{"formula": "TiCu5", "sg": "Cmmm", "xc": "r²SCAN", "450 nm reflectance [%]": 60, "550 nm reflectance [%]": 51, "633 nm reflectance [%]": 49, "650 nm reflectance [%]": 49}
{"formula": "Sc4AuGeO", "sg": "Cmcm", "xc": "r²SCAN", "450 nm reflectance [%]": 40, "550 nm reflectance [%]": 46, "633 nm reflectance [%]": 49, "650 nm reflectance [%]": 49}
{"formula": "Al3Mn4V", "sg": "P4/mmm, No. 123", "xc": "r²SCAN", "450 nm reflectance [%]": 51, "550 nm reflectance [%]": 49, "633 nm reflectance [%]": 50, "650 nm reflectance [%]": 51}
{"formula": "ScYZn2", "sg": "P4/mmm, No. 123", "xc": "r²SCAN", "450 nm reflectance [%]": 51, "550 nm reflectance [%]": 49, "633 nm reflectance [%]": 50, "650 nm reflectance [%]": 50}
{"formula": "In2Ir3SnY3", "sg": "Amm2, No. 38", "xc": "r²SCAN", "450 nm reflectance [%]": 51, "550 nm reflectance [%]": 43, "633 nm reflectance [%]": 44, "650 nm reflectance [%]": 47}
{"formula": "Ca3Ge4Ir4", "sg": "I-43m, No. 217", "xc": "r²SCAN", "450 nm reflectance [%]": 34, "550 nm reflectance [%]": 37, "633 nm reflectance [%]": 38, "650 nm reflectance [%]": 39}
{"formula": "GeHfNi2", "sg": "P6_3/mmc, No. 194", "xc": "r²SCAN", "450 nm reflectance [%]": 41, "550 nm reflectance [%]": 45, "633 nm reflectance [%]": 43, "650 nm reflectance [%]": 41}
{"formula": "Sc6P2S3", "sg": "C2/m", "xc": "r²SCAN", "450 nm reflectance [%]": 26, "550 nm reflectance [%]": 34, "633 nm reflectance [%]": 52, "650 nm reflectance [%]": 54}
{"formula": "Cu2EuGe2", "sg": "I4/mmm, No. 139", "xc": "r²SCAN", "450 nm reflectance [%]": 40, "550 nm reflectance [%]": 45, "633 nm reflectance [%]": 45, "650 nm reflectance [%]": 43}
{"formula": "GeRuSc", "sg": "Pnma, No. 62", "xc": "r²SCAN", "450 nm reflectance [%]": 46, "550 nm reflectance [%]": 50, "633 nm reflectance [%]": 50, "650 nm reflectance [%]": 50}
{"formula": "AgHfPd", "sg": "C2/m, No. 12", "xc": "r²SCAN", "450 nm reflectance [%]": 46, "550 nm reflectance [%]": 44, "633 nm reflectance [%]": 41, "650 nm reflectance [%]": 40}
{"formula": "Rh10GeAs4", "sg": "R-3m", "xc": "r²SCAN", "450 nm reflectance [%]": 40, "550 nm reflectance [%]": 50, "633 nm reflectance [%]": 48, "650 nm reflectance [%]": 48}
{"formula": "CdRh2Th", "sg": "P4/mmm, No. 123", "xc": "r²SCAN", "450 nm reflectance [%]": 49, "550 nm reflectance [%]": 54, "633 nm reflectance [%]": 56, "650 nm reflectance [%]": 55}
{"formula": "Co2HfSc", "sg": "P4/mmm, No. 123", "xc": "r²SCAN", "450 nm reflectance [%]": 49, "550 nm reflectance [%]": 45, "633 nm reflectance [%]": 42, "650 nm reflectance [%]": 42}
{"formula": "Cu3Sr2Zn2", "sg": "C2/m, No. 12", "xc": "r²SCAN", "450 nm reflectance [%]": 45, "550 nm reflectance [%]": 58, "633 nm reflectance [%]": 65, "650 nm reflectance [%]": 66}
{"formula": "Mg5Au3Zn", "sg": "P63/mcm", "xc": "r²SCAN", "450 nm reflectance [%]": 80, "550 nm reflectance [%]": 84, "633 nm reflectance [%]": 83, "650 nm reflectance [%]": 84}
{"formula": "La8CuAu2", "sg": "C2/m", "xc": "r²SCAN", "450 nm reflectance [%]": 63, "550 nm reflectance [%]": 67, "633 nm reflectance [%]": 68, "650 nm reflectance [%]": 68}
{"formula": "BaGa2Pt", "sg": "Cmcm, No. 63", "xc": "r²SCAN", "450 nm reflectance [%]": 37, "550 nm reflectance [%]": 53, "633 nm reflectance [%]": 56, "650 nm reflectance [%]": 57}
{"formula": "Au4Ca5Zn", "sg": "P4/mmm, No. 123", "xc": "r²SCAN", "450 nm reflectance [%]": 44, "550 nm reflectance [%]": 41, "633 nm reflectance [%]": 69, "650 nm reflectance [%]": 72}
{"formula": "Ga4Ge2In3", "sg": "P-62m, No. 189", "xc": "r²SCAN", "450 nm reflectance [%]": 85, "550 nm reflectance [%]": 84, "633 nm reflectance [%]": 84, "650 nm reflectance [%]": 83}
{"formula": "Ir2PdRh3", "sg": "P4/mmm, No. 123", "xc": "r²SCAN", "450 nm reflectance [%]": 76, "550 nm reflectance [%]": 80, "633 nm reflectance [%]": 80, "650 nm reflectance [%]": 80}
{"formula": "Ge3LaTi", "sg": "P6_3/mmc, No. 194", "xc": "r²SCAN", "450 nm reflectance [%]": 55, "550 nm reflectance [%]": 50, "633 nm reflectance [%]": 49, "650 nm reflectance [%]": 49}
{"formula": "CoFeNb", "sg": "Imma, No. 74", "xc": "r²SCAN", "450 nm reflectance [%]": 57, "550 nm reflectance [%]": 60, "633 nm reflectance [%]": 60, "650 nm reflectance [%]": 60}
{"formula": "Ge5Ru3Y2", "sg": "Ibam, No. 72", "xc": "r²SCAN", "450 nm reflectance [%]": 44, "550 nm reflectance [%]": 45, "633 nm reflectance [%]": 43, "650 nm reflectance [%]": 44}